Calculated properties

We ran a mean-field microkinetic model on rev-vdW-DF2 (worse than guessing on published processes) on thermal ALD of Ir on Ir(111) from IrCp(CO)2, then chd (doses: 10 Pa for 2 s then 100 Pa for 10 s, with 5 s purges, chd: 1,3-cyclohexadiene) (remark: this model missed its lab check; the precursor already loosens a ligand as it lands; the model has no sink for the precursor's carbon, so any that stays limits growth; no growth of Ir; that may be false, as this functional puts deposition too far uphill; not yet steady) and found that its net growth per cycle (GPC) of Ir at 100 °C is 0.015 atoms/nm².